DFT results

We ran DFT (LDA) on CsSnFBr2 [P21/m] and found that its effective mass of electrons is 0.46 m₀. When Li$_2$MgPbSe$_3$S [P1] is calculated with TPSS (remark: doubtful), the effective mass of electrons is 0.33 m₀. When Pt$_4$Se$_3$S$_5$ [Pm] is calculated with r²SCAN+D3(BJ) (remark: doubtful), the effective mass of electrons is 0.46 m₀. When Cs$_2$PdClBr$_3$ [Amm2] is calculated with BLYP (remark: doubtful), the effective mass of electrons is 1.66 m₀. We ran HLE17 on GaAlB$_2$As$_3$P [Pm] and found that its effective mass of electrons is 0.15 m₀. We ran DFT (LDA) on InSbS3 [C2/m] and found that its effective mass of electrons is 0.45 m₀. We ran DFT (r2SCAN) on Li$_2$CdGeS$_2$Se$_2$ [C2] and found that its effective mass of electrons is 0.23 m₀. We ran DFT (r2SCAN) on Rb$_2$AlH$_5$ [P4/mmm] and found that its effective mass of electrons is 0.52 m₀. When Sr$_4$GeSeI$_2$ [P2/m] is calculated with DFT (r2SCAN), the effective mass of electrons is 0.35 m₀. We ran DFT-PBEsol on MgGeN$_2$O$_8$ [C2/m] and found that its effective mass of electrons is 0.46 m₀. When Na$_2$PdS$_2$ [Cmc2$_1$] is calculated with r²SCAN+rVV10, the effective mass of electrons is 0.71 m₀. We ran DFT (r2SCAN) on MgAg2Te2 [P-3m1] (remark: doubtful) and found that its effective mass of electrons is 0.22 m₀. We ran DFT (r2SCAN) on LaBiAl$_2$O$_6$ [Imm2] and found that its effective mass of electrons is 0.39 m₀. When PbZn$_3$O$_4$ [P-4m2] is calculated with DFT (r2SCAN), the effective mass of electrons is 0.23 m₀. We ran PBEsol+D3 on Mg$_3$CdZn$_4$S$_8$ [P3m1] and found that its effective mass of electrons is 0.19 m₀. We ran DFT (r2SCAN) on BeMg$_3$TeS$_3$ [Cm] and found that its effective mass of electrons is 0.29 m₀.